DFT results

Calculations on platinous iodide (P2₁/c, monoclinic) (temperature: 300, doping: 18) with a constant relaxation time in r2SCAN yield a Seebeck coefficient with 10¹⁸ electrons per cm³ at 300 K from the bands alone of -476 μV/K and a Seebeck coefficient with 10¹⁸ holes per cm³ at 300 K from the bands alone of 589 μV/K.
With a constant relaxation time in r2SCAN, we obtain for SbAsTe₃ (P3m1, trigonal) (temperature: 300, doping: 18) a Seebeck coefficient with 10¹⁸ electrons per cm³ at 300 K from the bands alone of -455 μV/K and a Seebeck coefficient with 10¹⁸ holes per cm³ at 300 K from the bands alone of 491 μV/K.
With a constant relaxation time in r2SCAN, we obtain for the sodium lead lanthanum selenide Na₃Pb₂La₃Se₈ (C222, orthorhombic) (temperature: 300, doping: 18) a Seebeck coefficient with 10¹⁸ electrons per cm³ at 300 K from the bands alone of -436 μV/K and a Seebeck coefficient with 10¹⁸ holes per cm³ at 300 K from the bands alone of 487 μV/K.